Calculated properties

ionizing electron–Mo(O2CH)2 collision in the gas phase that yields the Mo(O2CH) cation, a neutral O2CH fragment and 2 free electrons / B2GP-PLYP-D3(BJ)//ωB97X-D3(BJ) (remark: not checked against measurements) / thermochemical threshold E_th(0 K) 12.38 eV
amorphous oxide of Ga and Zn in the atomic ratio 2:1, hydroxyl's O at interstitial H (charge -1; with two electrons trapped on metals) / HSE06 ΔSCF on r2SCAN geometries (remark: a learned potential made the glass; without the cell's charged background, about 0.2 eV higher per unit of positive charge; most sites include a lasting rearrangement of the glass; most sites are probably less stable than at charge +1) / O 1s ⟨ΔE_b⟩ over 6 sites (zero at the mean O binding energy of the film without defects) 1.05 eV / O 1s chemical shift with respect to the average O 1s binding energy in the defect-free film, lowest of 6 sites 0.51 eV / O 1s BE shift vs. the defect-free film's O mean (highest of 6 sites) 1.56 eV
the reaction SiH2OC(CH3)(CHC(CH3)(O))* → acac* + SiH2* on Mo(110), acac: acetylacetonate / harmonic transition-state theory on r2SCAN+rVV10//rev-vdW-DF2 (remark: the same calculation in rev-vdW-DF2 missed its lab check on barriers) / log10 of the rate constant of the forward reaction in s⁻¹ at 200 °C 12.4 / log10 of the rate constant of the forward reaction in s⁻¹ at 300 °C 12.5 / log10 of the rate constant of the forward reaction in s⁻¹ at 400 °C 12.6 / base-10 logarithm of the per-site reverse rate constant in s⁻¹ at 300 °C and unit coverages 5.5
the gas-phase reaction Sn(EtCp)2 → Sn(EtCp) + EtCp / ωB97M(2)//PBE0-D3(BJ) (remark: not checked against measurements) / DH_298 (bond dissociation enthalpy) 277.7 kJ mol⁻¹
amorphous InGaZnO4 of low density (5.53 g/cm³), Ga atom (bonded to 4 O at 1.82 to 1.90 Å) (the higher in coupling of 2 such), defect-free, quenched sample 7 / LAK on r2SCAN geometries (remark: such values missed their lab check; a learned potential made the glass) / C_Q(⁷¹Ga) -18.1 MHz
anatase TiO2 with 5 Ge for Ti in 8 formula units, one quasi-random cell, stress-free, space group P2, the ideal anatase cell's axes a ≤ b / PBEsol (remark: not checked against measurements) / a-axis length 3.732 Å / b-axis length 3.732 Å / length of lattice vector c 9.359 Å / V/Z 32.59 Å^3 / maximum lattice angle deviation from 90° 0.1 deg
gaseous MoF2Cl, name: chlorodifluoromolybdenum / binary-encounter-Bethe (BEB) theory on Hartree-Fock orbitals with an ωB97M-V threshold (remark: not checked against measurements; Hartree-Fock's electronic state may differ from DFT's) / electron-impact ionisation rate coefficient for Maxwellian electrons at kT = 2 eV 1.1e-16 m³/s / electron-impact ionisation rate coefficient for Maxwellian electrons at kT = 3 eV 1.1e-15 m³/s / electron-impact ionisation rate coefficient for Maxwellian electrons at kT = 5 eV 8.3e-15 m³/s / electron-impact ionisation rate coefficient for Maxwellian electrons at kT = 10 eV 5e-14 m³/s
bare, unpassivated (001) surface of the C54 polymorph of TiSi2, C atom (bonded to 3 H and Pt; one of 2 alike) of intact adsorbed Pt(MeCp)Me3, coverage 0.64 × 10¹⁴ cm⁻² / r2SCAN ΔSCF on r2SCAN+rVV10 geometries (remark: its lab check passed, but had no case like this; the thin slab distorts; the surface is metastable, as it has a lower form; partly dissociated, with a bond stretched by over 18%; at best metastable, as a reacted form is lower) / carbon 1s electron binding energy below the Fermi level after calibration against a single experimental peak 283.21 eV
Rh(111) with 1.0 Br per nm² on its terrace, etch step *Rh + *Br → RhBr(g) (the Rh is an adatom, and takes Br from the terrace), 0.99 nm² cell / rev-vdW-DF2//r2SCAN+rVV10 (remark: not checked against measurements; its electronic state is in doubt; r2SCAN+rVV10's magnetism here may be an artefact) / ΔE_r for forming the adsorbed products, before they desorb -0.03 eV
AlN (wurtzite), Zn content 8.33% and Ge content 8.33% of cation sites, stress-free, Al40Zn4Ge4N48 SQS supercell, one configuration / r2SCAN / piezoelectrically stiffened longitudinal sound velocity along the c axis 10.26 km/s
amorphous form of Ga2O3, Ga atom (bonded to 4 O at 1.85 to 1.87 Å), melt-quench model no. 4, without defects / r2SCAN (remark: such values missed their lab check; a learned potential made the glass) / C_Q(⁷¹Ga) -18.8 MHz / quadrupolar asymmetry parameter η_Q 0.17
amorphous Si3N4 network, reaction Si-N + HF → Si-F + H-N of one molecule with one Si-N bond, attack on the Si of an SiN4 unit at one 1.66 Å bond chosen for a low saddle point, leaving N shared by 3 Si at 113° and 121° to that bond / r2SCAN+rVV10 (remark: a learned potential made the glass) / ΔZPE of the pre-reaction complex (vs. free molecule + bare glass) 0.06 eV